DFT results

[r2SCAN] RhMnTi2 (#225): V/N = 13.8 A^3/atom
[r2SCAN] Co3MgSi7 (#167): V/N = 12.7 A^3/atom
[r2SCAN] Sn2MnY6S14 (#143): largest magnetic moment from the spin density integrated over an atomic sphere = 4.24 Bohr magnetons
[r²SCAN+U] rhombohedral NiPrO3: DOS at EF = 0.13 per eV per atom
[r²SCAN+rVV10] Hg2SrCl6 (#12): convex hull distance ΔE_hull = 89 meV per atom, cohesive energy of the solid = 2.71 eV/atom, crystallographic density Dx = 4.48 g/cm3, ΔEf with SOC = -1.447 eV/atom
[r²SCAN+U+rVV10 shifted to the HSE06 gap] MnAl2I2Br6 (C2/m): nb(589 nm) = 1.83, n(589 nm) at 4° from the a axis = 1.91, refractive index n for 589 nm light polarised almost normal to the a–b plane = 1.96
[r2SCAN] K2Np(BO3)2 (R-3m): net magnetization = 0.00 Bohr magnetons per atom
[r2SCAN] Al7Cu5Sr (#44): stiffness coefficient c44 = 65.2 GPa, stiffness coefficient c55 = 73.6 GPa, stiffness coefficient c66 = 75.6 GPa
[r2SCAN] NiLuH4 (#63): real part of the dielectric constant at a wavelength of 633 nm = 1.8, ε2 at 633 nm = 5.4
[HSE06] NpIn2Ca3N6 (#12): theoretical energy gap = 2.73 eV
[r2SCAN] InPd6Ba2P (#166): In quadrupolar coupling constant CQ (absolute value) = 538 MHz, highest In NQR frequency = 89.7 MHz, principal component of the electric field gradient at the phosphorus site = 2.42 ×10²¹ V/m², P-site field-gradient asymmetry parameter = 0.00
[r2SCAN] RuFeTa2As2 (#6): valence-band separation Ev1 − Ev2 = 0.03 eV
[r²SCAN+rVV10] Cu2CsI2Cl (#11): principal component of the electric field gradient at the cesium site = 4.65 ×10²¹ V/m², Cs-site field-gradient asymmetry parameter = 0.07, Cs quadrupolar coupling constant CQ (absolute value) = 0.386 MHz, highest Cs NQR frequency = 0.083 MHz, principal component of the electric field gradient at the copper site = -2.29 ×10²¹ V/m², Cu-site field-gradient asymmetry parameter = 0.79
[r²SCAN+U+rVV10] C6H12MnO14P2 (#2): K0 = 24 GPa
[r2SCAN] AlAuTa2 (#47): closest Ta–Ta contact distance = 2.70 Å, shortest Au–Al distance = 2.78 Å
[r2SCAN] Ir2V5Ti (#115): CIELAB lightness L* = 84, a* (CIELAB colour) = 1, CIELAB b* = 3, CIELAB chroma = 3